Calculated properties

| Formula | Symmetry | Method | Calculated band gap E$_{g}$ [eV] | observed |
|---|---|---|---|---|
| SrMg$_{3}$Zn$_{12}$Te$_{16}$ | I$\bar{4}$m2, No. 119 | HSEsol | 2.20 | - |
| Mg3WO6 | R-3 | DD-RSH-CAM with spin-orbit coupling | 6.24 | - |
| K$_{2}$AgNbS$_{4}$ | Fddd, No. 70 | r2SCAN | 2.43 | - |
| BiGeTe$_{3}$ | P$\bar{3}$1m, No. 162 | evGW0 | 0.96 | - |
| Zn$_{4}$BeS$_{5}$ | I$\bar{4}$m2, No. 119 | DD-RSH-CAM with spin-orbit coupling | 4.43 | - |
| brookite TiO$_{2}$ | Pbca, No. 61 | an optimally tuned hybrid | 4.00 | band gap = 3.0 eV (brookite) |
| MoSi35C36 | P3m1 | HSE06 | 2.19 | - |
| Fe$_{2}$Co$_{3}$Ge | Immm, No. 71 | r2SCAN | 0.00 | - |